Simulation summary

formula & space group & functional & elastic tensor component C$_{13}$ [GPa] & elastic tensor component C$_{33}$ [GPa] & elastic tensor component C$_{44}$ [GPa] \\
\hline
Al$_2$AsSb & #156 & PBE+D3 & 27.32 & 130.5 & 27.31 \\